Crystal & Symmetry & System & Functional & Remark & Substitution energy [eV] \\
\hline
Mg$_{4}$IrPtAl$_{2}$ & No. 187 & Zn$_\text{Pt}$, site fraction 1/4 & LDA & doubtful: it includes the strain energy of another functional's geometry & 2.28 \\
HfCr$_{2}$Al$_{5}$ & No. 12 & Nb$_\text{Hf}$, site fraction 1/4 & r²SCAN & doubtful: the cells may be in different spin or electronic states, so their differences needn't come from the stated change & -3.90 \\